Calculated properties

compound & case & theory & net spin on the atom (in its Voronoi cell) [electrons] \\
\hline
Ge & carbon-vacancy complex ($\mathrm{C_{Ge}}$–$\mathrm{V_{Ge}}$), at the measured lattice, charge -3, spin 1/2, about Cs symmetry, nucleus: Ge with 4 Ge at 2.44 to 2.48 Å, 3.55 Å from the atom with the most spin & r2SCAN on HSE06 geometries & 0.038 \\